Simulation summary

r2SCAN+rVV10 predicts that AgFr2PS4 (P-1, No. 2) has an electrons per atom (filled shells, Ag 4d) of 9.8, a band centre from the valence band top (filled shells, Ag 4d) of -2.89 eV, an electrons per atom (filled shells, P 3p) of 2.8, an electrons per atom (filled shells, S 3p) of 4.8 and a band centre from the valence band top (filled shells, S 3p) of -2.25 eV.
r2SCAN predicts that AgGa3In6 (P2_1/c, No. 14) has an electrons per atom (filled shells, Ga 4s) of 1.2, a band centre from the Fermi level (filled shells, Ga 4s) of -5.85 eV, an electrons per atom (filled shells, Ga 4p) of 2.1 and a band centre from the Fermi level (filled shells, Ga 4p) of -3.57 eV.
r2SCAN gives MgPd14Sc (P4/mmm, No. 123) an electrons per atom (filled shells, Sc 3d) of 1.7, a band centre from the Fermi level (filled shells, Sc 3d) of -2.76 eV, an electrons per atom (filled shells, Pd 4d) of 9.3 and a band centre from the Fermi level (filled shells, Pd 4d) of -2.54 eV.
r2SCAN gives BIn2Pd2Pt4 (I4/mmm, No. 139) an electrons per atom (filled shells, Pd 4d) of 9.3, a band centre from the Fermi level (filled shells, Pd 4d) of -3.42 eV, an electrons per atom (filled shells, Pt 5d) of 9.0, a band centre from the Fermi level (filled shells, Pt 5d) of -3.80 eV, an electrons per atom (filled shells, In 5s) of 1.1 and a band centre from the Fermi level (filled shells, In 5s) of -6.77 eV.